DFT results

compound & symmetry & case & theory & result & measured \\
\hline
Ni3Rh4 & No. 139 & - & DFT-r2SCAN & density 11.03 g/cm³; energy above competing phases 50 meV/atom; cohesive energy 5.05 eV/atom; states at Fermi level 1.22 per eV per atom & - \\
Mg3Cu3Ga8 & No. 71 & - & DFT-r2SCAN & density 5.98 g/cm³; energy above competing phases 31 meV/atom; cohesive energy 2.95 eV/atom; states at Fermi level 0.20 per eV per atom & - \\
SrPd3O6 & Cmmm & - & DFT-r2SCAN & density 6.89 g/cm³; energy above competing phases -2 meV/atom; cohesive energy 4.21 eV/atom; states at Fermi level 0.07 per eV per atom & - \\
ABW-type RbAlSiO4 & - & - & DFT-r2SCAN & density 3.16 g/cm³; energy above competing phases -49 meV/atom; cohesive energy 5.93 eV/atom & density 3.14 g/cm³ \\
Rh2CrSn & I4/mmm & - & DFT-r2SCAN & density 10.33 g/cm³; energy above competing phases -95 meV/atom; cohesive energy 4.82 eV/atom; states at Fermi level 0.53 per eV per atom & - \\
ZnGaAlTe4 & No. 82 & - & DFT-r2SCAN & density 5.15 g/cm³; energy above competing phases 1 meV/atom; cohesive energy 2.95 eV/atom & - \\
MoRu4Ga3 & Im-3m & - & DFT-r2SCAN & density 10.66 g/cm³; energy above competing phases 48 meV/atom; cohesive energy 5.21 eV/atom; states at Fermi level 0.55 per eV per atom & - \\
Mg6SiO8 & Fm-3m & - & DFT-r2SCAN & density 3.50 g/cm³; energy above competing phases 45 meV/atom; cohesive energy 5.49 eV/atom & - \\
Ra3Ge4P6 & No. 11 & - & DFT-r2SCAN & density 5.51 g/cm³; energy above competing phases 12 meV/atom; cohesive energy 3.74 eV/atom & - \\
potassium sodalite (K4Al3Si3O12Cl) & - & - & DFT-r2SCAN & density 2.28 g/cm³; energy above competing phases 3 meV/atom; cohesive energy 5.72 eV/atom & - \\
MnCoAl2 & No. 225 & no spin & DFT-r2SCAN & density 5.96 g/cm³; cohesive energy 3.94 eV/atom; states at Fermi level 1.647 per eV per atom & - \\
Li2NiGe2 & No. 141 & - & DFT-r2SCAN & density 5.09 g/cm³; energy above competing phases 20 meV/atom; cohesive energy 3.44 eV/atom; states at Fermi level 0.37 per eV per atom & - \\
Ta4N5 & No. 87 & - & DFT-r2SCAN & density 13.12 g/cm³; energy above competing phases 52 meV/atom; cohesive energy 7.47 eV/atom; states at Fermi level 0.16 per eV per atom & - \\
Mn2CoAl & No. 216 & - & DFT-r2SCAN & density 6.54 g/cm³; energy above competing phases 29 meV/atom; cohesive energy 3.98 eV/atom; states at Fermi level 0.22 per eV per atom & - \\
CaHgSn & P63mc & - & r²SCAN+rVV10 & density 7.70 g/cm³; energy above competing phases -49 meV/atom; cohesive energy 2.75 eV/atom; states at Fermi level 0.11 per eV per atom & - \\
Fe2Ni5Al & No. 139 & - & DFT-r2SCAN & density 8.09 g/cm³; energy above competing phases 23 meV/atom; cohesive energy 4.76 eV/atom; states at Fermi level 0.60 per eV per atom & - \\
Fe5Ga & Cmmm & - & DFT-r2SCAN & density 7.99 g/cm³; energy above competing phases 23 meV/atom; cohesive energy 4.43 eV/atom; states at Fermi level 0.52 per eV per atom & - \\
NbCoSi & No. 62 & - & DFT-r2SCAN & density 7.55 g/cm³; cohesive energy 5.97 eV/atom; states at Fermi level 0.251 per eV per atom & - \\
MnZnGa & No. 194 & - & DFT-r2SCAN & density 7.23 g/cm³; energy above competing phases 51 meV/atom; cohesive energy 2.63 eV/atom; states at Fermi level 0.39 per eV per atom & - \\
PbZrF6 & Cmme & - & DFT-r2SCAN & density 6.07 g/cm³; energy above competing phases -10 meV/atom; cohesive energy 5.25 eV/atom & density 5.9 g/cm³ \\
Ti6SiC4 & No. 63 & - & DFT-r2SCAN & density 4.66 g/cm³; energy above competing phases 3 meV/atom; cohesive energy 6.70 eV/atom; states at Fermi level 0.30 per eV per atom & - \\
Pr3Rh2Ge3 & No. 63 & no spin & DFT-r2SCAN & density 7.92 g/cm³; states at Fermi level 0.579 per eV per atom & - \\
Sc3SiN2 & No. 194 & - & DFT-r2SCAN & density 3.83 g/cm³; energy above competing phases 98 meV/atom; cohesive energy 6.03 eV/atom; states at Fermi level 0.18 per eV per atom & - \\
LiCaLaH6 & No. 143 & - & DFT-r2SCAN & density 3.15 g/cm³; energy above competing phases 38 meV/atom; cohesive energy 3.00 eV/atom & - \\